Calculated properties

TiWCo4Al2 (P4/mmm), 2 + 2 superlattice / PBE / average DOS within approximately ±0.4 eV of the Fermi level: 0.672 states/eV per atom / spin polarization around the Fermi energy: 33.62 % / largest on-site spin moment: 1.142 Bohr magnetons
TiMoSe$_{2}$S$_{2}$ (P3m1), m/n superlattice, m = 4, n = 4 / LDA / average DOS within approximately ±0.4 eV of the Fermi level: 0.349 states/eV per atom
Ge$_{4}$S$_{4}$Se$_{3}$Te (P3m1) / revPBE+D3(BJ) / average DOS within approximately ±0.4 eV of the Fermi level: 0.290 states/eV per atom
ZrSnSe2S2 (P2/m), 2 + 2 superlattice / PBEsol (remark: doubtful: the k-mesh, or the interpolation on it, may be too coarse) / average DOS within approximately ±0.4 eV of the Fermi level: 0.210 states/eV per atom
Co$_{2}$PdPtNi$_{2}$ (P3m1), m/n superlattice, m = 1, n = 1 / PBE / average DOS within approximately ±0.4 eV of the Fermi level: 1.162 states/eV per atom / spin polarization around the Fermi energy: -64.63 % / largest on-site spin moment: 1.843 Bohr magnetons
V$_{2}$TaNbO$_{8}$ (P$\bar{4}$m2), m/n superlattice, m = 1, n = 1 / PBE / average DOS within approximately ±0.4 eV of the Fermi level: 0.452 states/eV per atom / spin polarization around the Fermi energy: 89.28 % / largest on-site spin moment: 1.980 Bohr magnetons
TaVNb$_{2}$As$_{2}$P$_{2}$ (Pmm2), m/n superlattice, m = 1, n = 1 / PBE / average DOS within approximately ±0.4 eV of the Fermi level: 0.350 states/eV per atom
Heusler LiAg2Sn (Fm-3m) / LAK / average DOS within approximately ±0.4 eV of the Fermi level: 0.219 states/eV per atom